DFT results

formula  space group  case  theory  remark  result
Sc3Zn2InO8  Cm  Zr substituting for Sc (site 3 of 3), 1 in 6  PBEsol  -  lattice constant a 17.60 Å; lattice constant b 3.385 Å; lattice constant c 5.908 Å; mean distance from the doped site to its 5 nearest neighbours 2.024 Å; change in volume per atom 1.331 %
cubic MgLaAuAl  F-43m  neutral La_Al defect, relative to the pure elements, supercell of 32 atoms  optB88-vdW  doubtful: it includes the strain energy of another functional's geometry  formation energy 1.09 eV